## AlN, +1% biaxial strain in the (10-10) plane
DFT (PBEsol) results
directionally averaged hole effective mass (harmonic mean): 0.646 m_e
Voigt–Reuss–Hill shear modulus: 119.2 GPa
Hill Young's modulus EH: 296.1 GPa
energy relative to the unstrained structure: 2.525 meV per atom
mean in-plane normal stress in the tension-positive convention: 3.901 GPa
measured: unstrained AlN (P63mc): shear modulus 127 GPa (ceramic), Young's modulus 340 GPa (ceramic, 98% AlN)

## CdS (#186), on the lattice of CdSe
DFT (PBEsol) results
directionally averaged hole effective mass (harmonic mean): 0.292 m_e
measured: unstrained CdS (P63mc): hole mass 0.8 m_e (density-of-states)

## zinc blende SiGe (#216), -1% biaxial strain in the (001) plane
DFT (PBEsol) results
directionally averaged hole effective mass (harmonic mean): 0.149 m_e
Voigt–Reuss–Hill shear modulus: 57.91 GPa
Hill Young's modulus EH: 141.8 GPa
energy relative to the unstrained structure: 2.072 meV per atom
mean in-plane normal stress in the tension-positive convention: -1.534 GPa

## omeiite (OsAs2) (Pnnm)
DFT (PBE) results
directionally averaged hole effective mass (harmonic mean): 1.115 m_e

## BiMgK (#129)
DFT (PBEsol) results
remark: doubtful
directionally averaged hole effective mass (harmonic mean): 0.145 m_e

## AlBP2 (#115)
DFT (PBE) results
directionally averaged hole effective mass (harmonic mean): 0.318 m_e

## AlGa2As3 (#119)
DFT (PBEsol) results
directionally averaged hole effective mass (harmonic mean): 0.123 m_e

## K8TeSe3 (Pm-3m)
DFT (PBEsol) results
remark: doubtful
directionally averaged hole effective mass (harmonic mean): 2.668 m_e